DFT results

- CrAs2 (space group Cmc21): rSCAN (remark: doubtful: it includes the strain energy of another functional's geometry) heat of formation -0.01 eV per atom
- Au8Mg3 (space group #12): HSE06 density of states within about 0.4 eV of the Fermi energy 0.227 states/eV per atom
- Pb2SnMg2Se5 (space group I4mm): MACE-MPA-0 (machine-learned potential) heat of formation -0.73 eV per atom
- MnCu3Te2Se2 (space group #35): vdW-DF-cx (remark: doubtful: it includes the strain energy of another functional's geometry) heat of formation -0.13 eV per atom